Calculated properties

Task: estimate the RPBE result for Rh (#225) ([211] tensile deformation with full transverse and shear relaxation) (remark: not checked against measurements; in r2SCAN an instability sets in before the peak).
Answer: engineering tensile strain at peak stress 15 %

Q: What does r²SCAN give for Mo5Si3 (I4/mcm) (W5Si3-type structure, in tension along [001], other stresses relaxed) (remark: not checked against measurements; in r2SCAN an instability sets in before the peak)?
A: The engineering tensile strain at peak stress is 37.5 %.

Q: What does RPBE give for IrO2 (iridium oxide) (#136) (rutile type, tensile loading in the [110] direction, transverse and shear stresses relaxed) (remark: not checked against measurements; in r2SCAN an instability sets in before the peak)?
A: The engineering tensile strain at peak stress is 12.5 %.

Q: What does GGA-PBEsol give for BaTiO3 (barium titanium oxide) (#99) (tetragonal perovskite, pulled along [111] with every other stress component zero) (remark: not checked against measurements; in r2SCAN the structure is unstable, or nearly so, even before it's strained; earlier instabilities weren't tested)?
A: The engineering tensile strain at peak stress is 12.5 %.